DD-PBE0 on HSE06 geometries predicts that La on Al's site next to Y on Al's site in alpha-Al2O3 (R-3c) (charge -1, spin 1/2, about C1 symmetry, nucleus: Al with 6 O at 1.80 to 1.99 Å, 4.72 Å from the atom with the most spin) has a ²⁷Al CQ of -5.98 MHz and a local spin population from Voronoi analysis of 0.009 electrons.
DD-PBE0 on HSE06 geometries predicts that the complex formed by a Zn-for-Al substitution and a Ca-for-Al substitution (ZnAl–CaAl) in w-aluminum nitride (charge 0, spin 1, about C1 symmetry, nucleus: Al with 4 N at 1.86 to 1.90 Å, 1.9 Å from the atom with the most spin, the lower in isotropic coupling's size of 2 such) has a ²⁷Al CQ of 6.25 MHz and a local spin population from Voronoi analysis of -0.004 electrons.